1. pyrite-type PdSe₂, phosphorus dopant on a selenium site (P(Se)), substitution level 1/16: rVV10 ΔE_sub -0.12 eV